At the transition-state theory on r2SCAN+rVV10 level, the reaction O-H* + Mo(C6H6)2 → O-Mo(C6H6)(C6H6·H)* at a full inhibitor layer of bis(dimethylamino)dimethylsilane (bound by SiMe2(NMe2)2 + H* → SiC4H12N* + C2H7N; 2.1 per nm²), less one molecule per cell, on a-SiO2 with a surface OH coverage of 4.1 per nm² (1.45 nm² periodic slab, gas held at 10 Pa) (remark: not checked against measurements; a spectator ligand has slipped on or left its metal; a structure isn't fully relaxed; one patch of a glass that a learned potential made; the product can fall back, so it assumes a further step that takes 1 s; the reference layer relaxed to a lower form; the slab has a lower form; with estimated vibrations) shows a log10 of net reaction events per site per second at 150 °C, disregarding competing reactions of -15.4, a log10 of net reaction events per site per second at 250 °C, disregarding competing reactions of -12.6 and a log10 of net reaction events per site per second at 350 °C, disregarding competing reactions of -11.8.
According to transition-state theory on HSE06-D3(BJ)//r2SCAN+rVV10, the reaction BuPO3H2* → BuPO3H2 at a full inhibitor layer of butylphosphonic acid (bound by BuPO3H2 + OH* → PC4H10O3* + H2O; 3.4 per nm²) on a-TiO2 with a surface OH coverage of 4.1 per nm² (lateral cell area: 1.46 nm²) (remark: r2SCAN+rVV10 missed its lab check on layers' densities and losses; from a constrained structure, not a true saddle; one patch of a glass that a learned potential made; the loss may only thin the layer; with estimated vibrations) has a log10 of net reaction events per site per second at 150 °C, disregarding competing reactions of -12.3, a log10 of net reaction events per site per second at 250 °C, disregarding competing reactions of -5.9, a log10 of net reaction events per site per second at 350 °C, disregarding competing reactions of -1.6 and a log10 of net reaction events per site per second at 450 °C, disregarding competing reactions of 1.5.